DFT results

monoclinic Sn16In32NbTe15 (space group P2, #3); r2SCAN+rVV10; formation energy: -0.12 eV/atom
tetragonal Sn2CuPd6 (space group P42/mnm, #136); DFT (r2SCAN); formation energy: -0.44 eV/atom
cubic Co3Si (space group Fm-3m, #225); revTPSS; formation energy: -0.35 eV/atom
ZrSnO3 (space group P21/c); hybrid DFT (HSE06); formation energy: -2.61 eV/atom
rhombohedral Cd2MgAs6O18 (space group R-3m, #166); r2SCAN+rVV10; formation energy: -1.59 eV/atom
triclinic Cu21Mn3Si3O32P5 (space group P1, #1); DFT (r2SCAN); formation energy: -1.43 eV/atom
tetragonal ordered MgSn0.5Si0.5N2 (space group I-42m, #121); DFT (r2SCAN); formation energy: -0.86 eV/atom
orthorhombic WSn11Ti4O32 (space group Fmm2, #42); r2SCANh; formation energy: -2.22 eV/atom
triclinic Nb4TiS4 (space group P-1, #2); DFT (r2SCAN); formation energy: -1.12 eV/atom
triclinic BaZnPO4F (space group P1, #1); DFT (r2SCAN); formation energy: -2.79 eV/atom
cubic Ag8Sb6O19 (space group I23, #197); DFT (r2SCAN); formation energy: -1.03 eV/atom
cubic Hf3Mg2O8 (space group P4332, #212); DFT (r2SCAN); formation energy: -3.46 eV/atom
Ca3AlAs3 (space group Pnma); r2SCAN+rVV10; formation energy: -1.27 eV/atom
rhombohedral In2Zr6C5 (space group R-3m, #166), no spin; DFT (r2SCAN); formation energy: -0.87 eV/atom
Sc2Ge3O9 (space group R-3c); hybrid DFT (HSE06); formation energy: -2.18 eV/atom
tetragonal CrSrF4 (space group I4/mcm, #140); r2SCAN+rVV10; formation energy: -3.54 eV/atom